OSY (space group P1, No. 1) | DFT-LDA (remark: doubtful: it includes the strain energy of another functional's geometry) | relative energy taking the Cm atomic ordering with 82% unlike-species pairs as zero -156.3 meV per atom